calcium zirconium selenide (Cmcm, orthorhombic) / DFT (r2SCAN) / formation energy -1.81 eV atom⁻¹
Ba3Sr4Hf6V2As2O17 (I4/mmm) / DFT (r2SCAN) / formation energy -3.15 eV atom⁻¹
Mo₃B (P2/m, monoclinic) / DFT (r2SCAN) / magnetization M 0.00 μ_B/atom
scandium niobate (I4₁md, tetragonal) / DFT (r2SCAN) / mean atomic volume 11.9 Å^3/atom
SrYSnSb₃ (P3m1, trigonal) / DFT (r2SCAN) / magnetization M 0.00 μ_B/atom
ZrNiSi(210) (Pnma, orthorhombic), no spin / DFT (r2SCAN) / surface energy 2.10 J m-2
BaV3NS4 (P21/m), no spin / DFT (r2SCAN) / mean atomic volume 19.8 Å^3/atom
Sr₂HfReO₆ (Fm3̄m, cubic) / DFT (r2SCAN) / ρ 7.95 g/cm^3 / energy above the convex hull of competing phases 53 meV atom⁻¹ / cohesive energy 6.41 eV atom⁻¹
Mn₂ZnAs₂ (Ibam, orthorhombic) / DFT (r2SCAN) / magnetization M 0.00 μ_B/atom
NaMgAs (P4/nmm) / DFT (r2SCAN) / half-Heusler (C1_b) relative energy E_rel 84 meV atom⁻¹
La2RuN3 (Immm), (110) surface / DFT (r2SCAN) / surface energy 1.10 J m-2
Co₃Ni (Pm3̄m, cubic) / DFT (r2SCAN) / modulus of rigidity 87 GPa / tensile modulus 230 GPa